formula, space group, case, functional, result
RbSnBr3, Cmc2_1, interstitial H, "the study of a defect (r²SCAN+rVV10, against HSE06's band edges)", "ΔH_f of the defect at E_F = E_VBM + E_g/2 in its most favorable growth limit 1.66 eV; ΔE_form(H_i, q = +1) at the VBM 0.95 eV"
Ag2TeCl6, P-31m, -, r²SCAN+rVV10, average volume per atom 24.7 Å³/atom